{"formula": "monoclinic SnCdCs2TeSe3", "sg": "P2_1", "xc": "LDA", "remark": "doubtful: it includes the strain energy of another functional's geometry", "E_f [eV atom⁻¹]": -0.75}
{"formula": "rhombohedral AlIn2TiO6", "sg": "R3", "case": "(0001) plane strained biaxially by +1%", "xc": "LDA", "net spin moment [μB per atom]": 0.08}